Q: What does r2SCAN meta-GGA give for orthorhombic LaIrIn2 (001) [Cmcm] (top layer In, then LaIr)?
A: The outer atoms move out from slab middle (In) is -0.12 Å.

Q: What does PBE0 give for an aluminum atom occupying a hafnium lattice site next to a lanthanum atom occupying a zirconium lattice site in monoclinic ordered Hf0.5Zr0.5O2 [Pc] (alloy in an ordered configuration) (remark: Al_Hf–La_Zr can rearrange into a lower defect)?
A: The binding energy (positive if they attract) (Al_Hf(-1) + La_Zr(-1) → Al_Hf–La_Zr(-2)) is 0.14 eV.